[HSE06 on r²SCAN geometries] amorphous GaZnO_x (Ga/Zn = 1/1), O atom (neighbours Ga at 1.83 Å (which has 4 O), Ga at 1.86 Å (4 O), Zn at 2.06 Å (4 O); 2.62 Å from the defect) at interstitial H (charge 0; as H on metal; nearest metals Zn at 1.7 Å, Zn at 2.0 Å, Ga at 3.0 Å, Ga at 3.1 Å and Ga at 3.1 Å) (remark: a learned potential made the glass; this form is never the stable one in HSE06): ¹⁷O Fermi contact term = -30.3 MHz, smallest-magnitude principal value of the ¹⁷O hyperfine tensor = -14.5 MHz, intermediate-magnitude ¹⁷O A-tensor principal component = -14.5 MHz, ¹⁷O hyperfine principal value (largest in magnitude) = -62.0 MHz
[rev-vdW-DF2] GaN(0001), with NH2 on three in four of the top Ga atoms and NH3 on the rest, band of the wag of NH2 bonded to Ga (mixed with the rock of NH2 bonded to Ga; the highest in wavenumber of 3 such; 6 modes per cell), 1.0 nm² cell (remark: the slab has an unscreened polarization field): intensity-weighted band center in the harmonic approximation = 763 cm⁻¹